Calculated properties

- perovskite magnesium metagermanate, -0.5% biaxial strain in the (001) plane: PBEsol electron effective mass m* 0.38 m_e
- Y<sub>2</sub>BeAs<sub>2</sub>Te (space group No. 187): PBE electron effective mass m* 0.56 m_e
- ordered PbZnS<sub>1.5</sub>Se<sub>0.5</sub> (space group No. 156): PBEsol electron effective mass m* 0.64 m_e
- Mg6ZnSe7 (space group R-3m): PBEsol electron effective mass m* 0.31 m_e
- BiAsN<sub>2</sub>F<sub>2</sub> (space group No. 15), +3% shear strain between [001] and [010]: PBE+D3(BJ) (remark: doubtful: the k-points may have missed a band edge, or a crossing of bands) electron effective mass m* 0.80 m_e
- beta-Mg3As2 (space group P-3m1): PBEsol (remark: doubtful) electron effective mass m* 0.32 m_e
- GaInSc<sub>4</sub>N<sub>6</sub> (space group No. 12), -1.5% biaxial strain in the (001) plane: PBE electron effective mass m* 0.52 m_e
- RuO<sub>4</sub> (ruthenium tetroxide) (space group No. 15), at 4 GPa: rev-vdW-DF2 electron effective mass m* 3.11 m_e
- CaPbF4 (space group R-3m): WC electron effective mass m* 0.58 m_e
- Lu<sub>2</sub>MgO<sub>4</sub> (space group No. 139): PBEsol electron effective mass m* 0.34 m_e
- ordered In<sub>0.2</sub>Ga<sub>0.4</sub>Al<sub>0.4</sub>P (space group No. 160), +3% biaxial strain in the (11-20) plane, other dimensions held: PBE electron effective mass m* 0.09 m_e
- cubic perovskite barium zirconate, -0.8% uniaxial strain along [110]: vdW-DF-cx electron effective mass m* 0.48 m_e